bare Cu(111), reaction HfCl4 → HfCl3* + Cl* at a full inhibitor layer of (dimethylamino)dimethyl(octyl)silane (bound by SiMe2(nOct)(NMe2) → SiC12H28N* + ½ H2; 1.3 per nm²), less one molecule per cell,, 1.48 nm² cell, gas at 10 Pa | transition-state theory on optB88-vdW//r2SCAN+rVV10 (remark: not checked against measurements; with estimated vibrations) | Arrhenius Ea of the reaction from the adsorbed state at 250 °C: 0.27 eV | log10 of the forward rate constant from the adsorbed state (s⁻¹) at 250 °C: 10.5 | log10(k_rev/s⁻¹) at 250 °C: 12.2 | log10 of the forward turnover frequency in s⁻¹ at 250 °C, neglecting the reverse reaction: 4.1
bare, unpassivated amorphous InGaZnO4, C atom (bonded to 2 F and C, and to O of the surface; one of 2 alike) of intact adsorbed hexafluorobutadiene, coverage = 0.86/nm2 | r2SCAN ΔSCF on r2SCAN+rVV10 geometries (remark: not checked against measurements; one small patch, and a learned potential made the glass; a bond of the surface opens) | C 1s binding energy minus that of C bonded to 2 F and C in gaseous C4F6: 0.13 eV | initial-state contribution to the C 1s core-level shift relative to C bonded to 2 F and C in gas-phase C4F6: 0.92 eV | core-hole screening contribution to the C 1s binding energy shift with respect to C bound to 2 F and another C in gaseous C4F6: -0.79 eV
α-cristobalite SiO2(101) with 4.9 single silanols per nm², surface O atom (bonded to Si, and to In of the adsorbate; 0.4 Å below the adsorbate-free surface's top heavy atom) beside the adsorbed product of the step In-O-H* + HfCl4 → In-O-HfCl3* + HCl (earlier: InMe3 binds at O-H and loses Me as CH4, then H2O replaces the grafted group's Me with OH, releasing CH4 (twice)), coverage 0.61 per nm² | r2SCAN+rVV10 (remark: the product may have lower forms) | internuclear distance of the oxygen-silicon bond: 1.59 angstrom | O(surface)-In(adsorbate) bond distance: 1.99 angstrom
F loss from Ta(NH)F2* to give Ta(NH)F* and F* on the N-terminated (10-11) facet of epsilon-TaN | rev-vdW-DF2 (remark: this method puts whole depositions too far uphill) | ΔE of reaction with adsorbates at infinite separation: -0.19 eV
zinc-blende GeSi, Al_Ge, ordered cell, defect charge -1, defect density 1e20 cm⁻³, scattering by free carriers not included | HSE06 (partly with r2SCAN force constants) + T-matrix and Boltzmann transport (remark: the same calculation in r2SCAN missed its lab check on dopants that give free carriers; the real, disordered material conducts heat much less well) | lattice thermal conductivity at room temperature with a boundary scattering length of 20 nm: 9.40 W/m-K | lattice thermal conductivity at room temperature with a boundary scattering length of 100 nm: 22.7 W/m-K | lattice thermal conductivity at room temperature with a boundary scattering length of 1000 nm: 49.7 W/m-K
Hf_Zn with added H near the a-HfO2/a-InGaZn4O7 interface, depth in a-InGaZn4O7 = 2.1 Å, relative to interface 1 | DFT-r2SCAN (remark: one site in one model; this method missed its lab check) | d(O-H), q = +3: 1.000 angstrom | harmonic O-H stretch frequency at charge +3: 3004 1/cm | anharmonic O-H stretch LVM frequency, charge state +3: 2571 1/cm | harmonic O-D stretch wavenumber at charge state +3: 2187 1/cm | anharmonic O-D LVM wavenumber, q = +3: 1965 1/cm
Cl-capped silicon (100)-(2×1) surface, one Cl on each atom of the dimers, BCl3 adsorbed, supercell area of 1.18 nm² | r2SCAN+rVV10 | change in surface dipole moment per simulation cell upon adsorption (positive when its positive end faces outward): -0.03 e Å | zero-point energy correction to the adsorption energy: 0.01 eV | harmonic-limit adsorption entropy at 250 °C, 1 bar: -138 J/(mol K)
V_O+SH near the interface of amorphous Al2O3 on amorphous InGaZnO4, depth in a-InGaZnO4 = 0.2 Å, relative to interface 1 | DFT-r2SCAN (remark: one site in one model; a lower structure may be missing; the passivant doesn't stay bonded at the defect; not checked against measurements) | free-radical SH binding energy (positive for binding), total charge +2 unchanged: 1.52 eV | E_bind(SH) (relative to the isolated radical, Fermi energy at the VBM of amorphous InGaZnO4, positive if exothermic): 3.08 eV | binding energy relative to an isolated SH radical (positive if bound) with the Fermi level at midgap of amorphous InGaZnO4: 2.33 eV | SH binding energy referenced to the isolated radical (EF at the conduction band edge EC of amorphous InGaZnO4, positive if favorable): 2.40 eV